At the HSE06 level, AlF₄Tl (#140) shows a clamped-ion dielectric permittivity ε(∞) of 2.60, a min ω_opt(Γ) of -44 cm-1 and a highest zone-centre phonon wavenumber with the longitudinal-optical (LO) correction of 755 cm-1.
At the r2SCAN level, Al₂KNaO₄ (#82) shows a clamped-ion dielectric permittivity ε(∞) of 2.56, a lowest optical phonon frequency of 107 cm-1, a highest zone-centre phonon wavenumber with the longitudinal-optical (LO) correction of 924 cm-1 and a reciprocal effective permittivity for polarons (1/ε∞ − 1/ε0) of 0.275.